Computed values

When an N vacancy with added 2 H near the interface of SiO2 on GaN(1-100) (0.5 Å into the GaN from interface 1) is calculated with HISS (remark: one site in one model; shallow levels aren't counted; the passivant doesn't stay bonded at the defect; the defect moves or rebonds away from this site; includes a wider rearrangement of the stack), the stable charge state at the VBM of GaN is 3 e and the equilibrium charge state with E$_{F}$ at the conduction band edge of GaN is -1 e.